DFT results

Compound	Space group	Method	Remark	Mixing enthalpy with respect to Pm-3m PdCu and Pm-3m PtCu [meV atom⁻¹]
Cu4Pt3Pd	Im-3m	r2SCAN+SOC	-	-11.34
PdPtCu2	P4/mmm	WC	doubtful: it includes the strain energy of another functional's geometry	-10.69